Simulation summary

* orthorhombic GaAlNSb (Pmm2, #25): r²SCAN DOS near E_F (about ±0.2 eV) 0.294 states/eV per atom, average v_F 8.008 10⁵ m/s
* tetragonal LiAsSe2 (P4/mmm, #123): PBE+D3 (remark: doubtful) DOS near E_F (about ±0.2 eV) 0.197 states/eV per atom, average v_F 3.704 10⁵ m/s, ΔE relative to C2/m 69.04 meV per atom